ωB97M-V//ωB97X-D3(BJ) predicts that gaseous Ru(MeCp)⁺ (cation of: (methylcyclopentadienyl)ruthenium) has a ground-state spin multiplicity of 1.
DFT-r2SCAN predicts that F on O's site in amorphous InGaZnO4 (cooled at 270 K/ps) (charge -1, as a fluoride ion, with two electrons trapped near it, with F bonded to Ga at 1.92 Å, In at 2.22 Å, Zn at 2.25 Å) (remark: a learned potential made the glass; in a larger cell the conduction band may take its electrons) has a highest harmonic wavenumber of the defect's atoms, with the host held of 436 cm-1 and a Bader charge of that F of -0.81 e.
r2SCAN+rVV10 gives AlMe2(OiPr) adsorbed on bare α-quartz SiO2(0001), closed by siloxane bridges (coverage 0.70 per nm², intact) a shortest bond from adsorbate Al to surface O of 1.96 Å, a shortest bond from adsorbate O to surface Si of 1.87 Å, a largest change in Al-O bond length on adsorption of 0.114 Å, a largest change in C-O bond length on adsorption of 0.033 Å and a largest change in C-H bond length on adsorption of -0.010 Å.
r2SCAN+rVV10//rev-vdW-DF2 gives acetylacetonate release IrO(acac)* → IrO* + acac* on iridium (211) (acac: acetylacetonate) (remark: the same calculation in rev-vdW-DF2 missed its lab check; the barrier may be too low, as DFT didn't follow the whole path) an activation barrier from the adsorbed reactant of 0.57 eV.
r2SCAN-D4//ωB97X-D3(BJ) predicts that gaseous ZnCl(OtBu) (name: (tert-butoxo)chlorozinc) (remark: not checked against measurements) has a vertical ionization energy of 9.30 eV, an adiabatic ionization energy of 9.00 eV, an adiabatic electron affinity of 0.85 eV and an anion vertical detachment energy of 2.24 eV.
r2SCAN on HSE06 geometries predicts that a nitrogen–silicon divacancy (VN–VSi) in β-trisilicon tetranitride (charge 0, spin 1/2, on the N site with 3 Si at a mean 1.73 Å, about Cs symmetry, nucleus: Si with 4 N at 1.63 to 1.77 Å, 4.28 Å from the atom with the most spin, mean of 2 alike) (remark: the isotropic part lacks core polarization) has an isotropic ²⁹Si hyperfine coupling a of 2.86 MHz and an axial ²⁹Si hyperfine coupling b (A∥ = a + 2b) of -0.58 MHz.
HISS gives Te on O's site in beta-Ga2O3 in C2/m (on the O site with 3 Ga neighbours at a mean 1.91 Å, net spin 1 μB at charge +1 and 0 μB at charge 0) (remark: one charge is never the lowest (negative U); such barriers missed their lab check, and real ones can be far lower) a classical capture barrier from the configuration-coordinate curves (electron capture at charge +1) of 0.61 eV and a Marcus capture barrier (electron capture at charge +1) of 0.66 eV.
DFT-PBEsol predicts that Ni diffusing interstitially in wurtzite aluminium nitride in P6₃mc (path: the lowest for long-range travel within one plane, charge 0) (remark: not checked against measurements) has a migration barrier of 0.95 eV, a migration volume (positive if pressure raises the barrier) of 1.1 Å³, a slope of the migration barrier with tensile biaxial strain in the (001) plane of -12 meV/%, a slope of the migration barrier with tensile strain under uniaxial stress along [100] (minimum over orientations) of -30 meV/% and a slope of the migration barrier with tensile strain under uniaxial stress along [100] (maximum over orientations) of 13 meV/%.
r2SCAN on HSE06 geometries predicts that Ni on a lattice site (NiSi) in elemental silicon-I (charge -1, spin 1/2, about Cs symmetry) (remark: not the lowest state that a search found; the ground state is unsure) has a net spin on all the Ni atoms of 0.42 electrons and a net spin on all the Si atoms of 0.58 electrons.
optB88-vdW//rev-vdW-DF2 gives the elementary step Ru(CH₃C(CH)C(CH₂)CH₃)(CO)₃* → Ru(CO)₃* + CH₃C(CH)C(CH₂)CH₃* over the Ru(0001) slab (remark: the same calculation in rev-vdW-DF2 missed its lab check; the top lies below the separated reactants or products) an activation barrier from the adsorbed reactant of -0.02 eV.
HSE06-D3(BJ)//r2SCAN+rVV10 predicts that the reaction SiH4(g) → SiH3* + H* (dissociative adsorption) at the two atoms of one dimer (bare Si and bare Si) on clean Si(001)-2×1, with one Sb atom just under the site (2.36 nm² cell) (remark: r2SCAN+rVV10 missed its lab check on barriers; a barrierless path may exist; its electronic state is in doubt) has an activation barrier (from the adsorbed state) of 0.39 eV, a transition-state energy (relative to the separated reactants) of -0.04 eV, a reverse barrier of 1.98 eV and an overall barrier (largest rise from any state to a later one) of 0.39 eV.
r2SCAN+rVV10 gives B3-type ZnO with Mg at 58.3% cation-site occupancy (stress-free, one quasi-random Mg28Zn20O48 cell) (remark: not checked against measurements) a lattice constant a of 4.545 Å.
rev-vdW-DF2 predicts that IrI₃(ads) → IrI₂(ads) + I(ads) on IrAl(110) with mixed Al/Ir termination has a Ir-I distance in the transition state (breaking bond) of 3.36 Å, a magnitude of the transition state's imaginary frequency (rigid slab) of 23 cm-1, a net Bader charge on the adsorbate in the transition state of -1.32 e and a zero-point correction to the forward barrier of 0.00 eV.
DFT-HSE06 gives the Mg-vacancy pair (MgIn–VO) in bixbyite diindium trioxide (in its lowest form at each charge) (remark: not checked against measurements) a relaxation volume (charge +1, Fermi level at the valence band top) of -1.8 Å³, a relaxation volume (charge +1, Fermi level at the conduction band bottom) of 4.1 Å³, a slope of the formation energy with tensile biaxial strain in the (001) plane (charge +1, Fermi level at the valence band top, minimum over orientations) of 17 meV/%, a slope of the formation energy with tensile biaxial strain in the (001) plane (charge +1, Fermi level at the valence band top, maximum over orientations) of 24 meV/%, a slope of the formation energy with tensile strain under uniaxial stress along [110] (charge +1, Fermi level at the valence band top, minimum over orientations) of -18 meV/% and a slope of the formation energy with tensile strain under uniaxial stress along [110] (charge +1, Fermi level at the valence band top, maximum over orientations) of 31 meV/%.
r2SCAN+rVV10 predicts that wurtzite AlN alloyed with In at 33.3% of the cation sites (stress-free, one quasi-random Al32In16N48 cell, single domain) has a clamped-ion piezoelectric constant e33 of -0.59 C/m², an internal-strain part of the piezoelectric constant e33 of 1.90 C/m² and a clamped-ion elastic constant C33 of 422 GPa.
r2SCAN+rVV10//rev-vdW-DF2 gives the reaction CH3C(CH2)CH3* → CH3CCH3* + CH2* on Si-terminated tetragonal WSi2(112) (remark: not checked against measurements; the surface itself rearranges) a reaction energy (each species adsorbed separately) of 0.27 eV.
HSE06-D3(BJ)//r2SCAN+rVV10 predicts that the reaction Ru(C6H6)(chd) → Ru(C6H6)* + chd (Ru(C6H6)(chd) = (benzene)(1,3-cyclohexadiene)ruthenium) on amorphous HfO2 with 6.7 OH per nm² (1.19 nm² cell) (remark: not checked against measurements; one patch of a glass that a learned potential made) has a reaction energy (from the separated reactants to the adsorbed products) of 0.72 eV, a reaction energy (from the separated reactants to the separated products) of 1.65 eV and a desorption energy of the gaseous product of 0.93 eV.
DFT-r2SCAN gives O-covered fcc Rh(111), 4.0 O atoms nm⁻², random deposition followed by annealing (mean of 2 samples, 100 Å² surface cell) a mean Rh-O bond length between added atoms and the substrate of 1.98 Å.
DFT (LDA) predicts that wurtzite GaN alloyed with Gd at 33.3% of the cation sites ((0001) film at +2% biaxial strain, one quasi-random Ga32Gd16N48 cell) (remark: not checked against measurements) has a longitudinal sound speed along c at open circuit of 5.81 km/s.
r2SCAN+rVV10 predicts that SiMe2(NMe2)2 adsorbed on bare cubic TaN(100), distorted (coverage 0.65 per nm², intact) (remark: partly dissociated, with a bond stretched by over 18%; the thin slab distorts; the surface is metastable, as it has a lower form) has a largest change in C-N bond length on adsorption of 0.029 Å.
r2SCAN+rVV10 predicts that one Ni atom on free-standing monolayer 1T-SnS2 with one S vacancy in the upper face (where it lands from below) has a Bader charge of Ni of 0.35 e, a Hirshfeld moment of Ni of 0.00 μB, a net spin moment of 0 μB, a shortest Ni-S distance of 2.11 Å and a shortest Ni-Sn distance of 2.50 Å.
LAK on r2SCAN geometries predicts that a Zn atom (bonded to 5 O; 2.54 Å from the defect) at interstitial H (charge +1; as a hydroxyl; nearest metals Ga at 2.5 Å, Ga at 2.5 Å, Zn at 2.5 Å, Zn at 2.5 Å and Ga at 2.6 Å) in amorphous Ga-Zn oxide (Ga:Zn = 5:1) (remark: such values missed their lab check; a learned potential made the glass; includes a lasting rearrangement of the glass) has a quadrupole coupling C_Q of ⁶⁷Zn of 19.3 MHz.
r2SCAN on r2SCAN+rVV10 geometries predicts that the reaction Si-O + H2O → Si-OH + H-O of one molecule with one Si-O bond in Y₂Si₂O₇ with an amorphous structure (lowest found in a search over such bonds) (remark: barely checked against measurements; a learned potential made the glass; probably about 0.2 eV too low, to judge by coupled cluster on molecules; the search is unsure in glasses with a metal; the molecule may have easier ways to react; the attacked bond doesn't fully break; includes a lasting rearrangement of the glass; a higher saddle may lie on the way) has a transition-state energy (relative to the free gas and the empty glass) of 0.17 eV.
DFT-HSE06 gives the Au interstitial (Auᵢ) in rutile titanium(IV) oxide in P4₂/mnm (remark: this charge state isn't settled) a distance from the Au atom to its nearest neighbour, O (charge +5) of 1.93 Å, a distance from the Au atom to its nearest neighbour, O (charge +3) of 1.93 Å and a distance from the Au atom to its nearest neighbour, O (charge +1) of 1.97 Å.